Task: estimate the DFT-r2SCAN result for a Zn atom (bonded to 5 O at 1.93 to 2.37 Å) in amorphous In-Ga-Zn oxide (In:Ga:Zn = 5:1:3) (defect-free, quenched sample 2) (remark: such values missed their lab check; a learned potential made the glass).
Answer: electric quadrupole interaction constant C_Q(⁶⁷Zn) 16.1 MHz and ηQ 0.15

Task: estimate the DFT-r2SCAN result for a Zn atom (bonded to 4 O; 3.52 Å from the defect) at interstitial H (charge -1; as H on metal; nearest metals In at 1.9 Å, In at 2.1 Å, Ga at 3.1 Å, Ga at 3.1 Å and Zn at 3.4 Å) in InGaZnO4 (amorphous, low density, 5.24 g/cm³) (remark: such values missed their lab check; a learned potential made the glass; usually not the lowest form at this charge).
Answer: electric quadrupole interaction constant C_Q(⁶⁷Zn) 21.0 MHz and ηQ 0.42